[RPBE//rev-vdW-DF2] PH–NiSi(010) adsorption system (nickel/silicon surface termination, Miller indices in the b < a < c setting) (remark: the same calculation in rev-vdW-DF2 missed its lab check): formation energy (against PH3(g) and H2(g)) = -0.99 eV
[HSE06] HfZrO₄ (HZO) (P1̄), As(Hf), chemically ordered alloy (remark: this method missed its lab check): highest stable charge = 1 e, lowest stable charge = -1 e
[r2SCAN-D4//ωB97X-D3(BJ)] O atom loss from gaseous HfOI to form HfI (remark: not checked against measurements): bond dissociation energy at 0 K = 8.02 eV
[one-shot HSE06 on r2SCAN+rVV10 orbitals and geometries] antipolar Pbca ZrO₂ (100) slab in vacuum (6 cation layers), Miller indices referred to a 10.1 × 5.3 × 5.1 Å cell, 2 HCl adsorbed per 27 Å² surface cell on each side (remark: not checked against measurements; sensitive to the arrangement of H; the k-mesh can miss a band edge): ionisation energy (mean of both faces) = 8.71 eV, electron affinity (mean of both faces) = 3.95 eV, theoretical band gap (counting any surface states) = 4.76 eV
[ωB97X-D3(BJ)] gaseous SnCl4(OMe2)⁻, doublet, in loosely held pieces, anion of: tetrachloro(dimethyl ether)tin: zero-point energy = 2.323 eV
[r2SCAN+SOC + Boltzmann transport with a constant mean free path] LaPtIn (P6̄2m), r2SCAN-optimized geometry (remark: the same calculation in r2SCAN missed its lab check): apparent carrier density from the size of the mean Hall coefficient at 295 K = 1.74 ×10²² cm⁻³, Hall mobility at 295 K per nm of mean free path = 1.67 cm²/(V s)
[LC-ωPBE-D3(BJ)/SMD//B3LYP-D4 with no outer waters] aqueous conversion of [In(C2H4N4)(OH)(H2O)4]²⁺ (octahedral, singlet, ligand bound by 1 ring N, protonated at ring N) to [In(C2H4N4)(OH)(H2O)5]²⁺ (pentagonal bipyramidal, singlet, ligand bound by 1 ring N, protonated at ring N), balanced by liquid water; ligand, in any protonation state: 3-amino-1,2,4-triazole (remark: not checked against measurements): standard Gibbs energy change at 25 °C = 34.1 kJ/mol
[vdW-DF2] MgCp2 adsorbed on bare Ir(111), molecular adsorbate, areal density 0.98 nm⁻² (remark: partly dissociated, with a bond stretched by over 18%): shortest bond from adsorbate Mg to surface Ir = 2.72 Å